DFT results

Q: What does RPBE//r2SCAN+rVV10 give for the reaction Ga-O-H* + ZnEt2 → Ga-O-ZnEt* + C2H6 (next cycle's ligand exchange; following O-H* + GaMe3 → O-GaMe2* + CH4 and then O-GaMe2* + H2O → O-GaMe(OH)* + CH4 and then O-GaMe(OH)* + H2O → O-Ga(OH)2* + CH4; the grafted Ga is bonded to one O and one OH of the surface) on α-cristobalite SiO2(101) at a hydroxyl coverage of 4.9 nm⁻² (one OH per silanol Si) (slab area 1.63 nm² per cell) (remark: not checked against measurements; the starting surface has a lower form)?
A: The adsorption energy prior to reaction (negative values indicate binding) is 0.15 eV, the reaction energy from separated reactants to separated products is -0.84 eV, the relative energy of the adsorbed product state before desorption (separated reactants = 0) is -0.62 eV and the energy required to desorb the gaseous product is -0.22 eV.

Task: estimate the r2SCAN+rVV10 result for the etch step (*O)(*Si)(*SiH)SiH + HCl(g) → (*O)(*SiH)SiHCl + *SiH (HCl breaking the Si-Si back bond; O inserted in one of its back bonds) on H-terminated Si(100)-(2×1) (one H per dimer atom) (supercell cross-section 1.18 nm²) (remark: not checked against measurements).
Answer: pre-reaction adsorption energy (negative = favorable) -0.30 eV

Task: estimate the HSE06-D3(BJ)//r2SCAN+rVV10 result for the etch step (*Ge)2GeF2 + H2O(g) → (*Ge)GeF2(OH) + *GeH (H2O breaking the Ge-Ge back bond; once the site has reacted with 1 F2) on F/Ge(111) at a coverage of one F on every top-layer Ge atom (supercell cross-section 1.25 nm²) (remark: not checked against measurements; an adsorbed atom starts beneath the surface).
Answer: pre-reaction adsorption energy (negative = favorable) -0.48 eV, energy of reaction (infinitely separated reactants to product) 0.29 eV and reaction energy at the most favourable site found (product relative to separated reactants) 0.17 eV

Q: What does r2SCAN+rVV10 give for the etch step (*N)2(*NH)SiH + HF(g) → (*N)2(*NH)SiF + H2(g) (HF replacing H) on NH2/NH-terminated β-Si3N4(0001) (6.0 NH2/nm², 6.0 NH/nm²) (supercell cross-section 1.50 nm²) (remark: not checked against measurements)?
A: The pre-reaction adsorption energy (negative = favorable) is -0.83 eV.

Task: estimate the r2SCAN+rVV10 result for the reaction O-Co(C5H5)* + H2O → O-Co(OH)* + CpH (co-reactant's ligand exchange; following O-H* + CoCp2 → O-Co(C5H5)* + CpH; the grafted Co is bonded to one O and two OH of the surface) on hydroxylated α-Al2O3(0001) with 15.3 bridging OH/nm² (periodic surface cell, 1.37 nm²) (remark: not checked against measurements; the reference surface isn't in its lowest form; the reference surface relaxed to a lower form; the surface rearranged as it relaxed).
Answer: adsorption energy prior to reaction, negative for binding -0.70 eV, reaction energy from separated reactants to separated products 0.92 eV, energy change from separated reactants to products still adsorbed on the surface 0.23 eV and ΔE_des of the gaseous product 0.68 eV